Calculated properties

crystal & space group & method & result \\
\hline
C$_{4}$Br$_{4}$S$_{3}$ & #2 & PET-MAD-S 1.6+D3(BJ) (machine-learned potential) & V/N 22.8 Å^3/atom \\
RbCr$_{5}$S$_{8}$ & #12 & PBEsol+U & magnetization M 1.07 μB/atom \\
CaGeTe2 & Fd-3m & r²SCAN & V/N 30.0 Å^3/atom \\
YCoMn & #51 & r²SCAN & V/N 17.3 Å^3/atom \\